With rVV10, we obtain for C6H5ClN2O2 in Pc (at 1.5 GPa) a longest O–neighbour distance in the first coordination sphere of 1.274 Å and a (V − V_0)/V_0 of -8.577 %.

Calculations on ordered MoOI0.5Cl3.5 in P1 (-0.75% biaxial strain in the (100) plane) with r²SCAN+rVV10 yield a longest O–neighbour distance in the first coordination sphere of 1.703 Å and an ε_⊥ (normal to the (100) plane) of 0.261 %.

With r2SCAN meta-GGA, we obtain for Ni3O4 in Cmmm a longest O–neighbour distance in the first coordination sphere of 2.043 Å.

Calculations on La4IrO7 in C2/m (at 4 GPa) with r2SCAN meta-GGA yield a longest O–neighbour distance in the first coordination sphere of 2.505 Å and a (V − V_0)/V_0 of -3.059 %.

Calculations on C14H14N4O6 in P-1 (+1.2% uniaxial strain along [010]) with HSE06+D3 yield a longest O–neighbour distance in the first coordination sphere of 1.267 Å and an average lateral strain of -0.465 %.

Calculations on ordered Ta1.5Nb0.5O5 in Cm (at 4 GPa) with r2SCAN meta-GGA yield a longest O–neighbour distance in the first coordination sphere of 2.194 Å and a (V − V_0)/V_0 of -1.669 %.

With r2SCAN meta-GGA, we obtain for ordered Al0.5Ga0.5NbO4 in Cm (+0.5% uniaxial strain along [001]) a longest O–neighbour distance in the first coordination sphere of 2.206 Å and an average lateral strain of -0.150 %.

Calculations on Ba4AgAuO6 in Cmcm (at 10 GPa) with r2SCAN meta-GGA yield a longest O–neighbour distance in the first coordination sphere of 2.097 Å and a (V − V_0)/V_0 of -9.891 %.

With DFT (PBEsol), we obtain for Hf2TiSiO8 in Cmm2 (-2% biaxial strain in the (001) plane) a longest O–neighbour distance in the first coordination sphere of 2.072 Å and an ε_⊥ (normal to the (001) plane) of 1.281 %.

With HSE06+D3, we obtain for C6H16CoN10O8 in P-1 (+3.6% biaxial strain in the (001) plane) a longest O–neighbour distance in the first coordination sphere of 1.264 Å.

With r²SCAN+D3(BJ), we obtain for C24H12Cl4N4O2S8 in P-1 (at 0.5 GPa) a longest O–neighbour distance in the first coordination sphere of 1.254 Å and a (V − V_0)/V_0 of -3.127 %.

Calculations on ordered Ge0.5Sn0.25Si0.25O2 in Pmmm (+1% uniaxial strain along [001]) with r2SCAN meta-GGA yield a longest O–neighbour distance in the first coordination sphere of 2.030 Å and an average lateral strain of -0.090 %.

With r2SCAN meta-GGA, we obtain for Mg2Cd3ZnO6 in P2/m (-1.5% uniaxial strain along [010]) a longest O–neighbour distance in the first coordination sphere of 2.541 Å and an average lateral strain of 0.465 %.

With HSE06 hybrid DFT, we obtain for WSe3O12 in C2 (+2% uniaxial strain along [001]) a longest O–neighbour distance in the first coordination sphere of 1.921 Å and an average lateral strain of -0.443 %.

Calculations on BaVAs2O8 in C2/m (at 10 GPa) with r2SCAN meta-GGA yield a longest O–neighbour distance in the first coordination sphere of 1.919 Å and a (V − V_0)/V_0 of -13.36 %.

Calculations on beta-CuGaO2 (-1.6% uniaxial strain along [001]) with r2SCAN meta-GGA yield a longest O–neighbour distance in the first coordination sphere of 2.214 Å and an average lateral strain of 0.702 %.

Calculations on chlorothiazide (C7H6ClN3O4S2) in P1 with HSE06+D3 yield a longest O–neighbour distance in the first coordination sphere of 1.427 Å.

With HSE06 hybrid DFT, we obtain for post-perovskite MgGeO3 in Cmcm a longest O–neighbour distance in the first coordination sphere of 2.026 Å.

With r²SCAN+D3(BJ), we obtain for C20H20F6O4PS12 in P-1 (at 1.5 GPa) a longest O–neighbour distance in the first coordination sphere of 1.439 Å and a (V − V_0)/V_0 of -8.001 %.

With r2SCAN meta-GGA, we obtain for CuGeO3 in P21/c (+3% biaxial strain in the (001) plane) a longest O–neighbour distance in the first coordination sphere of 2.203 Å and an ε_⊥ (normal to the (001) plane) of -2.400 %.

Calculations on C11H6ClO3P in P-1 (at 4.5 GPa) with r²SCAN+D3(BJ) yield a longest O–neighbour distance in the first coordination sphere of 1.399 Å and a (V − V_0)/V_0 of -17.32 %.

With DFT (PBEsol), we obtain for V2AgO6 in P-1 (at 8 GPa) a longest O–neighbour distance in the first coordination sphere of 2.029 Å and a (V − V_0)/V_0 of -19.58 %.

Calculations on Magnéli phase Ti9O17 (+1% biaxial strain in the (010) plane) with r2SCAN meta-GGA yield a longest O–neighbour distance in the first coordination sphere of 2.182 Å and an ε_⊥ (normal to the (010) plane) of -0.725 %.

With r2SCAN meta-GGA, we obtain for Ta3O8 in Pmma (-1.5% uniaxial strain along [010]) a longest O–neighbour distance in the first coordination sphere of 2.124 Å and an average lateral strain of 0.223 %.

Calculations on C4H6N4O3Se2 in P-1 (-0.8% biaxial strain in the (100) plane) with r²SCAN+D3(BJ) yield a longest O–neighbour distance in the first coordination sphere of 1.614 Å.

Calculations on Nb2O5 in Pmma (+1% biaxial strain in the (001) plane) with r2SCAN meta-GGA yield a longest O–neighbour distance in the first coordination sphere of 2.125 Å and an ε_⊥ (normal to the (001) plane) of -0.569 %.

Calculations on C2H5O3Re in P21/c (at 1.5 GPa) with HSE06+D3 yield a longest O–neighbour distance in the first coordination sphere of 1.705 Å and a (V − V_0)/V_0 of -9.793 %.

Calculations on SOCl2 in P21/c (at 2 GPa) with HSE06+D3 yield a longest O–neighbour distance in the first coordination sphere of 1.431 Å and a (V − V_0)/V_0 of -18.64 %.

Calculations on SrWO4 in P2/c (+1.5% uniaxial strain along [001]) with DFT (PBEsol) yield a longest O–neighbour distance in the first coordination sphere of 1.934 Å and an average lateral strain of -0.596 %.

Calculations on La2NiO4 in Cmce (at 5 GPa) with DFT (PBEsol) yield a longest O–neighbour distance in the first coordination sphere of 2.324 Å and a (V − V_0)/V_0 of -3.067 %.

Calculations on C13H10N4O5 in C2 (at 1 GPa) with r²SCAN+D3(BJ) yield a longest O–neighbour distance in the first coordination sphere of 1.234 Å and a (V − V_0)/V_0 of -5.117 %.

Calculations on Bi2WO6 in Aea2 with HSE06 hybrid DFT yield a longest O–neighbour distance in the first coordination sphere of 2.782 Å.